Crystal & Symmetry & System & Theory & Calculated band gap [eV] \\
\hline
tetragonal Al3Fe4Si & P4/mmm, no. 123 & (110)-oriented surface, 4.0-Å-thick slab & HSE06 hybrid DFT & 0.00 \\